compound; system; theory; remark; result
gas-phase reaction Si(CH3)3(OH) → Si(CH3)2(OH) + CH3; -; ωB97M(2)//PBE0-D3(BJ); not checked against measurements; enthalpy of reaction at 298 K 396.6 kJ/mol
gas-phase reaction BCl2(NiPr2) → BHCl2 + iPrN=CMe2; -; CCSD(T)//PBE0-D3(BJ); not checked against measurements; enthalpy of reaction at 298 K 192.7 kJ/mol
gas-phase reaction Bi(NHMe)3 → BiH(NHMe)2 + HN=CH2; -; r2SCAN-D4//PBE0-D3(BJ); not checked against measurements; enthalpy of reaction at 298 K 113.5 kJ/mol
the gas-phase reaction In(iPr)Cl2 → InHCl2 + propene; -; ωB97M-V//PBE0-D3(BJ); not checked against measurements; "enthalpy of reaction at 298 K 95.2 kJ/mol; reaction free energy at 298 K and 1 bar 47 kJ/mol; reaction free energy at 500 K and 1 bar 12 kJ/mol; reaction free energy at 700 K and 1 bar -23 kJ/mol"
gas-phase reaction AlH2Br → AlBr + H2; -; r2SCAN-D4//PBE0-D3(BJ); not checked against measurements; enthalpy of reaction at 298 K 79.3 kJ/mol
gas-phase reaction Al(N(CH3)2)2(iPr-amd) → Al(N(CH3)2)(iPr-amd) + N(CH3)2; iPr-amd: N,N'-diisopropylacetamidinate; r2SCAN+rVV10//PBE0-D3(BJ); not checked against measurements; enthalpy of reaction at 298 K 364.4 kJ/mol
gas-phase reaction HfBr4 → HfBr3 + Br; -; PBE0-D3(BJ); not checked against measurements; "enthalpy of reaction at 298 K 430.9 kJ/mol; reaction entropy ΔS at T = 298 K and p = 1 bar 148 J/(mol K)"
the gas-phase reaction Al(N(CH3)2)(CH3)2 → Al(CH3)2 + N(CH3)2; -; r2SCAN-D4//PBE0-D3(BJ); not checked against measurements; enthalpy of reaction at 298 K 369.1 kJ/mol
the gas-phase reaction Zn(C2H5)I → ZnHI + C2H4; -; ωB97M(2)//PBE0-D3(BJ); not checked against measurements; enthalpy of reaction at 298 K 110.5 kJ/mol
gas-phase reaction Al(N(CH3)2)2(CH3) → Al(N(CH3)2)2 + CH3; -; ωB97M(2)//PBE0-D3(BJ); not checked against measurements; enthalpy of reaction at 298 K 356.7 kJ/mol
the gas-phase silylation TiF4 + Si2Cl6 → Ti(SiCl3)F3 + SiCl3F; -; CCSD(T)//ωB97X-D3(BJ); not checked against measurements; ΔH_rxn at 298 K 44.2 kJ/mol
the gas-phase ligand exchange NiCl2 + Al(CH3)3 → Ni(CH3)Cl + Al(CH3)2Cl; -; PW6B95-D3(BJ)//ωB97X-D3(BJ); not checked against measurements; ΔH_rxn at 298 K -13.0 kJ/mol
gas-phase ligand exchange between ScCl3 and Al(N(CH3)2)3 to form Sc(N(CH3)2)Cl2 and Al(N(CH3)2)2Cl; -; PW6B95-D3(BJ)//ωB97X-D3(BJ); not checked against measurements; ΔH_rxn at 298 K -2.6 kJ/mol
gas-phase reaction AlH2(EtCp) → AlH2(cyclo[C(CH2)CHCHCHCH]) + CH3; -; PBE0-D3(BJ); not checked against measurements; "enthalpy of reaction at 298 K 311.4 kJ/mol; reaction entropy ΔS at T = 298 K and p = 1 bar 160 J/(mol K)"
gas-phase reaction Al(CH3)I2 → AlI + CH3I; -; PBE0-D3(BJ); not checked against measurements; "enthalpy of reaction at 298 K 264.1 kJ/mol; reaction entropy ΔS at T = 298 K and p = 1 bar 135 J/(mol K)"
the gas-phase reaction Al(OMe)3 → AlH(OMe)2 + HCHO; -; r2SCAN-D4//PBE0-D3(BJ); not checked against measurements; enthalpy of reaction at 298 K 216.5 kJ/mol
the gas-phase reaction Ag(dmap) + H2O → Ag(OH) + Hdmap; dmap: 1-dimethylamino-2-propoxo; ωB97M-V//PBE0-D3(BJ); not checked against measurements; "enthalpy of reaction at 298 K 36.6 kJ/mol; reaction free energy at 298 K and 1 bar 29 kJ/mol; reaction free energy at 500 K and 1 bar 24 kJ/mol; reaction free energy at 700 K and 1 bar 20 kJ/mol"
addition reaction WOCl4 + SiH4 → WH(SiH3O)Cl4 in the gas phase; -; CCSD(T)//ωB97X-D3(BJ); not checked against measurements; ΔH_rxn at 298 K 16.6 kJ/mol
gas-phase reaction In(NMe2) → InH + MeN=CH2; -; PBE0-D3(BJ); not checked against measurements; "enthalpy of reaction at 298 K 154.7 kJ/mol; reaction entropy ΔSr (298 K, 1 bar) 143 J/(mol K)"
silyl-transfer reaction AlH(CH3)2 + Si2Cl6 → Al(SiCl3)(CH3)2 + SiHCl3 in the gas phase; -; PBE0-D3(BJ)//ωB97X-D3(BJ); not checked against measurements; ΔH_rxn at 298 K -17.7 kJ/mol
gas-phase reaction AlH(CH3)Br → AlH(CH3) + Br; -; PBE0-D3(BJ); not checked against measurements; "enthalpy of reaction at 298 K 428.1 kJ/mol; reaction entropy ΔS at T = 298 K and p = 1 bar 123 J/(mol K)"
gas-phase protolysis Pt(MeCp)(CH3)3 + CH3OH → Pt(CH3O)(MeCp)(CH3)2 + CH4; -; PW6B95-D3(BJ)//ωB97X-D3(BJ); the same calculation in ωB97M-V missed its lab check on transition metals' reaction enthalpies; ΔH_rxn at 298 K 17.2 kJ/mol
gas-phase protolysis Mo(CH2CHCH2)Cp(CO)2 + N2H4 → Mo(NH2NH)Cp(CO)2 + CH3CHCH2; -; PW6B95-D3(BJ)//ωB97X-D3(BJ); the same calculation in ωB97M-V missed its lab check on transition metals' reaction enthalpies; ΔH_rxn at 298 K 11.0 kJ/mol
gas-phase reaction WH6 + NH3 → WH5(NH2) + H2; -; PBE0-D3(BJ); not checked against measurements; "enthalpy of reaction at 298 K -105.1 kJ/mol; reaction entropy ΔSr (298 K, 1 bar) -21 J/(mol K)"